Computed values

Q: What does LDA give for a sheet of SnS₂ (two monolayers in the same orientation, sulfur above sulfur)?
A: The ionization energy is 6.87 eV.

Q: What does r2SCAN+D3(BJ) give for a sheet of GaS (two layers, turned 180°, S over a hollow)?
A: The ionization energy is 6.23 eV.

Q: What does PBE+D4 give for a sheet of InSe (two layers, turned 180°, Se over Se)?
A: The ionization energy is 5.73 eV.

Q: What does r2SCAN+D3(BJ) give for a sheet of CuI (two layers, turned 180°, I over a hollow)?
A: The ionization energy is 4.93 eV.

Q: What does rev-vdW-DF2 give for a sheet of MoTe₂ (bilayer, 180° twist, Te above a hollow site)?
A: The ionization energy is 5.11 eV.

Task: estimate the PBE+D3(BJ) result for a sheet of BiSbSe₃ (double layer, interlayer rotation 180°, Se–Se eclipsed across the interface) (remark: doubtful).
Answer: ionization energy 5.51 eV

Task: estimate the r2SCAN+rVV10+SOC result for a sheet of WS2 (two layers, parallel, S over W) (remark: doubtful).
Answer: ionization energy 5.47 eV

Task: estimate the PBE+D3(BJ) result for a sheet of Bi₂SeTe₂ (remark: doubtful).
Answer: ionization energy 5.82 eV

Q: What does HSE06@PBE give for a sheet of GaSe (2L, parallel, top-layer Se over bottom-layer Ga)?
A: The ionization energy is 5.87 eV.

Q: What does PBE+D3(BJ) give for a sheet of VPO₃ (remark: doubtful: a missing or small moment may come from starting with too little spin, or none)?
A: The ionization energy is 5.05 eV.

Q: What does r2SCAN+D3(BJ) give for a sheet of ordered In₀.₅Ga₀.₅O (bilayer, 180° twist, O above a hollow site) (remark: doubtful)?
A: The ionization energy is 7.66 eV.

Task: estimate the HSE06@PBE result for a sheet of ordered In₀.₅Ga₀.₅Te (double layer, interlayer rotation 180°, Te–Te eclipsed across the interface) (remark: doubtful).
Answer: ionization energy 5.46 eV

Q: What does HSE03 give for a sheet of Sb₂SSeTe (remark: doubtful)?
A: The ionization energy is 6.02 eV.

Q: What does r²SCAN give for a sheet of WSe₂ (180°-twisted bilayer, Se-on-W stacking)?
A: The ionization energy is 5.22 eV.

Q: What does LDA give for a sheet of MoSeTe (untwisted bilayer, Te facing a hollow of the other layer) (remark: doubtful)?
A: The ionization energy is 5.46 eV.

Q: What does vdW-DF-cx give for a sheet of WSeTe (bilayer, 180° twist, Se above a hollow site) (remark: doubtful)?
A: The ionization energy is 4.18 eV.

Task: estimate the HSE06 result for a sheet of MoS₂.
Answer: ionization energy 6.42 eV

Q: What does rev-vdW-DF2 give for a sheet of Ge₂SbBiSe₅ (two monolayers in the same orientation, selenium above selenium) (remark: doubtful)?
A: The ionization energy is 5.46 eV.

Q: What does rev-vdW-DF2 give for a sheet of GeBiSbTe₄ (remark: doubtful)?
A: The ionization energy is 5.37 eV.

Q: What does GGA-PBEsol give for a sheet of SnO₂ (180°-twisted bilayer, O-on-Sn stacking) (remark: doubtful)?
A: The ionization energy is 8.26 eV.

Q: What does PBE+D3(BJ) give for a sheet of InS (180°-twisted bilayer, S-on-In stacking)?
A: The ionization energy is 6.12 eV.

Task: estimate the PBEsol+D3(BJ) result for a sheet of CaCl₂.
Answer: ionization energy 8.23 eV

Task: estimate the PBE+D3 result for a sheet of Bi₂Se₃ (two stacked monolayers, same orientation, selenium above deeper-lying selenium).
Answer: ionization energy 5.64 eV

Task: estimate the PBE+D3(BJ) result for a sheet of Bi2Te3.
Answer: ionization energy 5.35 eV